| Formula | Space group | Functional | Result |
|---|---|---|---|
| Fr<sub>3</sub>AlH<sub>6</sub> | Fm-3m, #225 | DFT-r2SCAN | electron density of states mass 0.93 m_e; effective density of conduction states at 300 K 2.3e+19 per cm³; distance to the next conduction band 1.35 eV; hole mass 1.1 m_e; hole density of states mass 8.8 m_e; effective density of valence states at 300 K 6.5e+20 per cm³ |
| C<sub>10</sub>H<sub>8</sub>Cl<sub>3</sub>NOS | P-1, #2 | r2SCAN+rVV10 | electron density of states mass 3.9 m_e; effective density of conduction states at 300 K 1.9e+20 per cm³; distance to the next conduction band 0.12 eV; hole mass 18 m_e; hole density of states mass 14 m_e; effective density of valence states at 300 K 1.3e+21 per cm³ |
| K<sub>3</sub>PbRh<sub>3</sub>O<sub>8</sub> | R-3m, #166 | DFT-r2SCAN | electron density of states mass 1.5 m_e; effective density of conduction states at 300 K 4.5e+19 per cm³; distance to the next conduction band 0.53 eV; hole mass 4.5 m_e; hole density of states mass 11 m_e; effective density of valence states at 300 K 9.1e+20 per cm³ |
| K<sub>2</sub>CuMgBr<sub>5</sub> | Cmc2<sub>1</sub>, #36 | r2SCAN+rVV10 | electron density of states mass 0.33 m_e; effective density of conduction states at 300 K 4.8e+18 per cm³; distance to the next conduction band 0.89 eV; hole mass 3.1 m_e; hole density of states mass 4.7 m_e; effective density of valence states at 300 K 2.6e+20 per cm³ |
| CdAlBO<sub>4</sub> | I-4, #82 | DFT-r2SCAN | electron density of states mass 0.45 m_e; effective density of conduction states at 300 K 7.5e+18 per cm³; distance to the next conduction band 4.87 eV; hole mass 3.9 m_e; hole density of states mass 11 m_e; effective density of valence states at 300 K 9.7e+20 per cm³ |
| NaRaTiNbO6 | F-43m | DFT-r2SCAN | electron density of states mass 2.7 m_e; effective density of conduction states at 300 K 1.1e+20 per cm³; distance to the next conduction band 0.00 eV; hole mass 2.2 m_e; hole density of states mass 9.6 m_e; effective density of valence states at 300 K 7.5e+20 per cm³ |
| C32H28Cl2CuN4O2 | P-1 | r2SCAN+rVV10 | electron density of states mass 7.9 m_e; effective density of conduction states at 300 K 5.5e+20 per cm³; distance to the next conduction band of its spin 0.00 eV; distance to the conduction bottom of the other spin 0.00 eV; hole mass 22 m_e; hole density of states mass 8.7 m_e |
| Na<sub>2</sub>LiInF<sub>6</sub> | P2<sub>1</sub>/c, #14 | DFT-r2SCAN | electron density of states mass 0.67 m_e; effective density of conduction states at 300 K 1.4e+19 per cm³; distance to the next conduction band 1.53 eV; hole mass 20 m_e; hole density of states mass 30 m_e; effective density of valence states at 300 K 4.1e+21 per cm³ |
| AgCd<sub>2</sub>WO<sub>6</sub> | C2/m, #12 | DFT-r2SCAN | electron density of states mass 5.4 m_e; effective density of conduction states at 300 K 3.1e+20 per cm³; distance to the next conduction band of its spin 1.54 eV; hole mass 8.6 m_e; hole density of states mass 7.8 m_e; effective density of valence states at 300 K 5.5e+20 per cm³ |
| Sr<sub>3</sub>VN<sub>3</sub> | P6<sub>3</sub>/m, #176 | DFT-r2SCAN | electron density of states mass 4.0 m_e; effective density of conduction states at 300 K 2e+20 per cm³; distance to the next conduction band 0.81 eV; hole mass 2.6 m_e; hole density of states mass 12 m_e; effective density of valence states at 300 K 1e+21 per cm³ |
| BaTe | P6<sub>3</sub>/mmc, #194 | r2SCAN+rVV10 | electron density of states mass 1.1 m_e; effective density of conduction states at 300 K 3e+19 per cm³; distance to the next conduction band 1.24 eV; hole mass 0.72 m_e; hole density of states mass 1.1 m_e; effective density of valence states at 300 K 2.8e+19 per cm³ |
| K<sub>2</sub>(H<sub>2</sub>O<sub>2</sub>)(C<sub>2</sub>O<sub>4</sub>) | C2/c, #15 | DFT-r2SCAN | electron density of states mass 12 m_e; effective density of conduction states at 300 K 1.1e+21 per cm³; distance to the next conduction band 0.00 eV; hole mass 18 m_e; hole density of states mass 22 m_e; effective density of valence states at 300 K 2.6e+21 per cm³ |
| Tl<sub>2</sub>BaI<sub>4</sub> | Cmmm, #65 | r2SCAN+rVV10 | electron density of states mass 0.38 m_e; effective density of conduction states at 300 K 5.9e+18 per cm³; distance to the next conduction band 0.62 eV; hole mass 0.41 m_e; hole density of states mass 0.40 m_e; effective density of valence states at 300 K 6.2e+18 per cm³ |
| Mo<sub>3</sub>SeCl<sub>7</sub> | P3m1, #156 | r2SCAN+U+rVV10 | electron density of states mass 4.7 m_e; effective density of conduction states at 300 K 2.6e+20 per cm³; distance to the next conduction band of its spin 0.10 eV; hole mass 11 m_e; hole density of states mass 5.9 m_e; effective density of valence states at 300 K 3.6e+20 per cm³ |
| Cu<sub>2</sub>HfSe<sub>3</sub> | C2/m, #12 | DFT-r2SCAN | electron density of states mass 1.1 m_e; effective density of conduction states at 300 K 2.8e+19 per cm³; distance to the next conduction band 0.49 eV; hole mass 0.96 m_e; hole density of states mass 2.1 m_e; effective density of valence states at 300 K 7.6e+19 per cm³ |
| CsOCN | Ima2, #46 | DFT-r2SCAN | electron density of states mass 0.54 m_e; effective density of conduction states at 300 K 1e+19 per cm³; distance to the next conduction band 1.49 eV; hole mass 7.7 m_e; hole density of states mass 17 m_e; effective density of valence states at 300 K 1.7e+21 per cm³ |